Computed values

Q: What does HSE06 on r2SCAN geometries give for K interstitial in a-WO3 (net charge +1, mean of the cells) (remark: not checked against measurements; a learned potential made the glass)?
A: The barrier to migrate 10 Å from its lowest site is 0.69 eV.

Q: What does r2SCAN+rVV10 give for monoclinic (P21/c) ZrO2 with N on 3.12% of the anion sites and F on 3.12% of the anion sites (stress-free, Zr32O60N2F2 cell)?
A: The mean Bader charge of Zr is 2.67 e, the mean Bader charge of O is -1.34 e, the mean Bader charge of N is -1.69 e and the mean Bader charge of F is -0.81 e.

Q: What does optB88-vdW//r2SCAN+rVV10 give for bis(ethylcyclopentadienyl)ruthenium adsorbed on a full inhibitor layer of butylphosphonic acid (bound by BuPO3H2 + OH* → PC4H10O3* + H2O; 4.5 per nm²), less one molecule per cell, on hydroxylated m-ZrO2(-111) surface (4.5 bridging OH/nm²) (1.33 nm² supercell) (remark: not checked against measurements; the reference layer relaxed to a lower form)?
A: The molecular adsorption energy (negative if bound) is -1.29 eV.

Q: What does transition-state theory on PBEsol with r2SCAN+rVV10's prefactor give for a single Cu adatom at a close-packed step of Cu(100) (remark: the same calculation in r2SCAN+rVV10 missed its lab check on barriers)?
A: The rate per path of descending the step by a hop (25 °C) is 0.0024 s⁻¹, the rate per path of descending the step by a hop (100 °C) is 2.8 s⁻¹, the rate per path of descending the step by a hop (250 °C) is 8400 s⁻¹ and the rate per path of descending the step by a hop (400 °C) is 710000 s⁻¹.

Q: What does r2SCAN+rVV10 give for monoclinic (P21/c) ZrO2 with Y on 12.5% of the cation sites and compensating vacancies on 3.12% of the O sites, with the dopants filling adjacent cation planes in turn, normal to the polar phase's a axis (supercell of Zr28Y4O62, σij = 0 for all components)?
A: The mean Bader charge of Y is 2.23 e, the mean Bader charge of Zr is 2.68 e and the mean Bader charge of O is -1.35 e.

Q: What does PBEsol on r2SCAN+rVV10 geometries give for Hf-site Si at the (011) head-to-tail 90° domain boundary in ferroelectric Pca21 Hf0.5Zr0.5O2 (a twin that exchanges b and c, by the operation (a,c,b), cations ordered in planes that alternate along a, charge 0, defect at (0, 0, 0) of the non-polar parent's cell, one defect per 75 Å² of wall) (remark: not checked against measurements; the wall slides freely from some places; the wall is held partway through a step, so it depends on the defects' spacing)?
A: The binding energy to the wall (positive if they attract) is 0.409 eV.

Q: What does rev-vdW-DF2 on r2SCAN+rVV10 geometries give for one Xe atom in Si42C10O64 model of amorphous silicon oxycarbide containing 9 at.% carbon and no hydrogen (remark: not checked against measurements; the glass is a bond-switching model)?
A: The solution energy at the lowest site (from the free gas, negative if bound, median over 5 cells) is -0.40 eV.

Q: What does scalar-relativistic PBE0 give for an isolated system of one neutral nickel atom and one neutral zirconium atom (lowest electronic state found, relative to the separated-atom limit) (remark: not checked against measurements)?
A: The interaction energy (2 Å apart) is -1.951 eV.